compound	space group	case	theory	remark	specific surface energy [J/m²]
lithium niobium oxide Li<sub>2</sub>NbO<sub>3</sub>	No. 12	(010) surface, 4.4 Å thin film	PBEsol	-	1.8
intermetallic HfTa<sub>2</sub>Al<sub>2</sub> (101) surface	No. 127	10.8 Å thin film	MACE-MPA-0 (machine-learned potential)	-	2.0
Mg<sub>3</sub>BN<sub>3</sub> (magnesium boron nitride)	No. 123	(110) surface, 4.4 Å thin film	PET-MAD-S 1.6 (machine-learned potential)	-	0.9
intermetallic ZrAuIn (11-20) surface	No. 194	7.2 Å thin film	SevenNet-0 (machine-learned potential)	-	0.9
Al<sub>2</sub>InP<sub>2</sub>As (10-10) surface	No. 186	3.5 Å thin film	PET-OMat-S (machine-learned potential)	-	0.5
La<sub>5</sub>As<sub>4</sub>Bi (11-20) surface	No. 166	8.7 Å thin film	PBEsol	-	1.1
Hg<sub>3</sub>MgSeTe<sub>3</sub> (11-20) surface	No. 160	9.1 Å thin film	PET-OMAD-S (machine-learned potential)	-	0.2
intermetallic SrAu<sub>2</sub>AgZn<sub>2</sub> (10-10) surface	No. 164	7.7 Å thin film	MS-B86bl	doubtful: it includes the strain energy of another functional's geometry	1.0